First-principles data

Compound & Case & Functional & Remark & Result \\
\hline
free pair of neutral boron and arsenic atoms & lowest-energy state found, with respect to the isolated atoms & scalar-relativistic Hartree-Fock & not checked against measurements & interaction energy (0.1 Å apart) 11473.3 eV; interaction energy (0.125 Å apart) 7945.8 eV; interaction energy (0.15 Å apart) 5737.4 eV; interaction energy (0.2 Å apart) 3259.9 eV; interaction energy (0.25 Å apart) 2035.0 eV; interaction energy (0.3 Å apart) 1372.5 eV \\
amorphous 1:3:2 indium-gallium-zinc oxide & O atom (bonded to 1 In and 2 Ga; 2.86 Å from the defect) at an O vacancy (charge +2; the missing O was bonded to 2 In, 1 Ga and 1 Zn; nearest metals Ga at 2.1 Å, In at 2.3 Å, Zn at 2.5 Å, In at 2.7 Å and Ga at 3.6 Å) & LAK on r2SCAN geometries & such values missed their lab check; a learned potential made the glass; includes a lasting rearrangement of the glass & quadrupole coupling C_Q of ¹⁷O 4.49 MHz \\
polar orthorhombic (Pca21) HfO2 with C on 6.25% of the cation sites & stress-free, one quasi-random Hf30C2O64 cell, single domain, axis 1 the long one and 3 along the polarization as counted from fluorite & r2SCAN+rVV10 & not checked against measurements & piezoelectric constant d33 -0.5 pm/V; piezoelectric constant d31 -2.7 pm/V; piezoelectric constant d32 -1.8 pm/V; piezoelectric constant d15 -2.5 pm/V; piezoelectric constant d24 6.0 pm/V; piezoelectric constant d33,f of a clamped film (along c) -1.87 pm/V \\
reactant complex of the gas-phase protolysis Ir(EtCp)(cod) + HCOOH → Ir(HCOO)(cod) + EtCpH & singlet; EtCpH: 1-ethylcyclopentadiene, cod: 1,5-cyclooctadiene & ωB97M-V//ωB97X-D3(BJ) & not checked against measurements & enthalpy at 298 K relative to the separated reactants -38.5 kJ/mol \\